First-principles data

Within r²SCAN+rVV10, a P4mm BaTiO3(001) slab between two SrO-terminated SrIrO3(001) electrodes held at the same potential (17 cation planes thick, ending in TiO2, cubic perovskite SrIrO3 strained to fit the film, abrupt single-domain model, planes counted from the interface that the polarization points away from) (remark: not checked against measurements) is found to have a density of states at the Fermi level in cation plane 1 of 0.012 per eV per cation, a density of states at the Fermi level in cation plane 2 of 0.0016 per eV per cation, a density of states at the Fermi level in cation plane 3 of 0.00018 per eV per cation, a density of states at the Fermi level in cation plane 4 of 1.3e-05 per eV per cation, a density of states at the Fermi level in cation plane 5 of 2.9e-06 per eV per cation and a density of states at the Fermi level in cation plane 6 of 2.4e-07 per eV per cation.
AlN in the flat-layer P6_3/mmc-type hexagonal structure (planarity imposed), with Mg on 4.17% and Ta on 2.08% of cation sites (stress-free, one quasi-random Al45Mg2TaN48 cell) was studied in r²SCAN+rVV10 (remark: the same calculation in HSE06 missed its lab check), where its calculated band gap (counting any defect levels) equals 2.48 eV.
the gas-phase reaction Co2(CO)8 → 2 Co(CO)4 was studied in optB88-vdW//PBE0-D3(BJ) (remark: not checked against measurements), where its dissociation enthalpy at 298 K equals 141.4 kJ/mol.
Within DFT-LDA, polar orthorhombic (Pca21) Hf0.5Zr0.5O2 with Ba on 6.25% of the cation sites and compensating vacancies on 3.12% of the O sites ((111) film at +2% biaxial strain, one quasi-random Hf15Zr15Ba2O62 cell, single domain, axis 1 the long one and 3 along the polarization as counted from fluorite) (remark: not checked against measurements; the polar phase is strongly distorted) is found to have an elastic constant C11 of 309 GPa, an elastic constant C22 of 341 GPa, an elastic constant C33 of 348 GPa, an elastic constant C23 of 103 GPa, an elastic constant C13 of 94 GPa and an elastic constant C12 of 106 GPa.